At the hybrid DFT (HSE06) level, the (100) surface of Sc3Zn7Ga2 [C2/m] (12.7 Å film) shows an electron work function of 3.79 eV.

According to DFT (r2SCAN), the tetragonal intermetallic Ti$_{2}$TaMn (110) surface [P4/mmm, No. 123] (d$_{slab}$ = 8.4 Å) has an electron work function of 4.51 eV.